* magnesium zinc telluride MgZn2Te3 (space group P31m, trigonal): PET-OMAD-S+D3(BJ) (machine-learned potential) enthalpy of formation -0.4 eV per atom